First-principles data

TiV5Mn4 in P4/mmm, (110) surface, 8.1 Å film
functional: HSEsol
remark: doubtful: it includes the strain energy of another functional's geometry
surface energy: 3.51 J m-2

(100) TiPd3 surface in I4/mmm, tetragonal, 5.8 Å film
functional: r2SCAN+rVV10
surface energy: 2.37 J m-2

(11-20) LiNbO3-type magnesium titanium trioxide surface, 7.6 Å film
functional: HSE06
surface energy: 1.42 J m-2

(010) Rb2PdO2 surface in Cmc2_1, orthorhombic, 22.3 Å film
functional: r2SCAN+D3(BJ)
surface energy: 0.82 J m-2

(10-10) La3Rh2PtSn3 surface in P-62m, hexagonal, 19.4 Å film
functional: r2SCAN+SOC
remark: doubtful: it includes the strain energy of another functional's geometry
surface energy: 1.09 J m-2

(100) SrMgPdSi2 surface in I-4m2, tetragonal, 4.2 Å film
functional: LDA
remark: doubtful: it includes the strain energy of another functional's geometry
surface energy: 1.15 J m-2

InGaTe3 in Cc, (010) surface, 19.2 Å film
functional: SCAN+rVV10
remark: doubtful: it includes the strain energy of another functional's geometry
surface energy: 0.37 J m-2

(100) Au3Ag2Sn2 surface in C2/m, monoclinic, 9.9 Å film
functional: r2SCAN
remark: doubtful: it includes the strain energy of another functional's geometry
surface energy: 0.51 J m-2